Simulation summary

Li4 Pa1 S5 (I4/m) was studied in r²SCAN, where its closest Li–S contact distance equals 2.58 angstrom and its closest Pa–S contact distance equals 2.59 angstrom.

Within r2SCAN shifted to the HSE06 gap, As2 O8 Si1 Sr1 (C2/m) is found to have a RI (long-wavelength limit) of 1.72, an electronic part of the relative permittivity (ε_el) of 2.96, a n at 589 nm of 1.74, an optical birefringence (λ → ∞) of 0.050, an optical anisotropy Δn (589 nm) of 0.051 and a V_d of 60.

Ca5Pu3N8 (R-3m) was studied in r²SCAN, where its bare plasma frequency ω_pl equals 0.78 eV, its root-mean-square Fermi velocity equals 1.66 ×10⁵ m/s, its ρλ equals 141 ×10⁻¹⁶ Ω m², its ħω_p,min equals 0.11 eV, its maximum plasma frequency equals 0.96 eV and its product of resistivity and electron mean free path along the most favourable axis equals 94.9 ×10⁻¹⁶ Ω m².

Al3 Cu2 Hf2 Ni1 Sc1 (Amm2) was studied in r²SCAN, where its mean Bader atomic volume of scandium equals 11.1 Å3, its mean Bader atomic volume of hafnium equals 15.1 Å3, its mean Bader atomic volume of nickel equals 24.8 Å3, its mean Bader atomic volume of copper equals 22.7 Å3 and its mean Bader atomic volume of aluminum equals 10.7 Å3.

Ca2 Cl7 Cs1 Rb2 (I4/mmm) was studied in r2SCAN+rVV10 shifted to the HSE06 gap, where its RI (long-wavelength limit) equals 1.62, its electronic part of the relative permittivity (ε_el) equals 2.61, its n at 589 nm equals 1.63, its optical birefringence (λ → ∞) equals 0.004, its optical anisotropy Δn (589 nm) equals 0.004 and its V_d equals 47.

Within r²SCAN, Au2 F7 Na1 (C2/c) is found to have a convex hull distance ΔE_hull of 20 meV per atom, a cohesive energy per atom of 3.00 eV atom⁻¹, a ρ_calc of 5.92 g/cm3 and a DFT+SOC formation energy of -1.612 eV atom⁻¹.

Ca1 Ga2 Mg1 Zn2 (P-3m1) was studied in r²SCAN, where its G equals 39.2 GPa, its E-modulus equals 96.2 GPa, its ν equals 0.23, its ρ_calc equals 4.82 g/cm3, its inverse volume compressibility equals 55.8 GPa and its universal anisotropy index A^U equals 0.91.

CsK2Fe3(P2O7)2Cl (P-1) was studied in r2SCAN+U, where its G equals 28.8 GPa, its E-modulus equals 71.5 GPa, its ν equals 0.24, its ρ_calc equals 3.38 g/cm3, its inverse volume compressibility equals 45.0 GPa and its universal anisotropy index A^U equals 0.58.

Within r²SCAN, Ca2Pt3AuGa4 (P-4m2) is found to have a CIELAB lightness of 84, a CIE a* of 3, a CIELAB b* of 3 and a C* of 4.

Within r2SCAN+rVV10, C8H14N4O (P-1) is found to have a C45 of -0.2 GPa, a C46 of 0.3 GPa and a C56 of 0.5 GPa.

Within r²SCAN, YMgRh4In2 (P4/mmm) is found to have a bare plasma frequency ω_pl of 3.73 eV, a root-mean-square Fermi velocity of 6.26 ×10⁵ m/s, a ρλ of 25.3 ×10⁻¹⁶ Ω m², a ħω_p,min of 3.69 eV, a maximum plasma frequency of 3.80 eV and a product of resistivity and electron mean free path along the most favourable axis of 25.2 ×10⁻¹⁶ Ω m².

Within HSE, Ag1 Mo2 O8 Pu1 (I-4) is found to have a calculated E_g of 2.3 eV.

Ba1 Co1 Ga1 Zn2 (P4/mmm) was studied in r²SCAN, where its spectral reflectance R(λ) at 450 nm equals 52 %, its spectral reflectance R(λ) at 550 nm equals 51 %, its spectral reflectance R(λ) at 633 nm equals 50 % and its spectral reflectance R(λ) at 650 nm equals 50 %.

Within r²SCAN, Ag1 Ga8 Zn2 (C2/m) is found to have an absorption cross section per particle volume (C_abs/V) for a small sphere immersed in water, 400 to 700 nm of 6.8 μm²/μm³ and an absorption cross section per particle volume (C_abs/V) for a small sphere immersed in water, 700 to 1350 nm of 2.4 μm²/μm³.

BaWN3 (P1) was studied in r2SCAN with spin–orbit coupling, where its spin-splitting energy ΔE (VB) equals 35 meV and its SOC-induced conduction-band spin splitting equals 270 meV.

Within r2SCAN+U+rVV10, K2TlTiCl6 (P-1) is found to have a net spin moment of 0.1 μB/atom.

Within r²SCAN, Ag4 Ca2 Ga3 Sn1 (P-4m2) is found to have a bare plasma frequency ω_pl of 5.42 eV, a root-mean-square Fermi velocity of 7.50 ×10⁵ m/s, a ρλ of 13.2 ×10⁻¹⁶ Ω m², a ħω_p,min of 2.86 eV, a maximum plasma frequency of 6.32 eV and a product of resistivity and electron mean free path along the most favourable axis of 9.86 ×10⁻¹⁶ Ω m².

Within r²SCAN, C2 Pd1 Ti3 (P6₃/mmc) is found to have a CIELAB lightness of 77, a CIE a* of 2, a CIELAB b* of 7 and a C* of 7.

Within r²SCAN, In1 Ni2 Ta1 (P4/mmm) is found to have a mean Bader atomic volume of nickel of 14.1 Å3, a mean Bader atomic volume of tantalum of 13.6 Å3 and a mean Bader atomic volume of indium of 18.1 Å3.

Within r²SCAN, Dy3 Li4 S8 Y1 (R-3m) is found to have an energy separation between the two highest valence bands of 0.06 eV.

Mn1 Te4 Ti1 (C2/m) was studied in r2SCAN+rVV10, where its electronic density of states N(E_F) with SO coupling equals 0.40 per eV per atom.

Within r²SCAN, As3 Ge1 Sc8 Te4 (R-3m) is found to have an avg. Im ε_inter for λ from 800 to 2500 nm of 4.5.

Within r²SCAN, Ga4 Zn1 (P-42₁c) is found to have an abs(C_Q) for Ga of 13.0 MHz and a highest ν_NQR(Ga) of 7.19 MHz.

Within r²SCAN, Hg1 Sn1 Yb1 (P6₃mc) is found to have an absorption cross section per particle volume (C_abs/V) for a small sphere immersed in water, 400 to 700 nm of 9.0 μm²/μm³ and an absorption cross section per particle volume (C_abs/V) for a small sphere immersed in water, 700 to 1350 nm of 3.9 μm²/μm³.

Within r2SCAN+U, Cr1 F6 Ni1 Tl2 (I4/mmm) is found to have a calculated lowest direct bandgap of 1.33 eV and a calculated band-gap energy (incl. SOC) of 0.99 eV.

Within r²SCAN, Hf2 In1 Rh2 (P4/mbm) is found to have an electronic density of states N(E_F) with SO coupling of 0.57 per eV per atom.

C₆H₁₅BrN₃NaO₃ (P31c) was studied in r2SCAN+rVV10, where its energy separation between the two highest valence bands equals 0.00 eV.

Within r²SCAN, Ni2 Sb1 Sc1 (P6₃/mmc) is found to have an absorption cross section per particle volume (C_abs/V) for a small sphere immersed in water, 400 to 700 nm of 15 μm²/μm³ and an absorption cross section per particle volume (C_abs/V) for a small sphere immersed in water, 700 to 1350 nm of 6.1 μm²/μm³.

K5SrNbP4 (Cc) was studied in r2SCAN+rVV10, where its energy separation between the two highest valence bands equals 0.00 eV.

Ag2 S1 Sn1 Te3 Zn1 (Cm) was studied in r2SCAN+rVV10, where its optical dielectric constant (real part, 633 nm) equals 8.6 and its Im(ε) at 633 nm equals 3.9.

Within r2SCAN+rVV10, C₁₆H₁₀AuN₆NaS₆ (P2₁/c) is found to have a closest Na–N contact distance of 2.43 angstrom.

Co2 Mg1 Si1 (P4/mmm) was studied in r²SCAN (remark: metallic, and in good metals electrons carry most of the heat), where its B/G equals 1.42, its speed of sound (longitudinal) equals 6.76 km/s, its sound velocity v_T (shear mode) equals 4.07 km/s, its v_m equals 4.50 km/s, its θ_D equals 590 K and its lower limit of lattice thermal conductivity equals 1.6 W/m-K.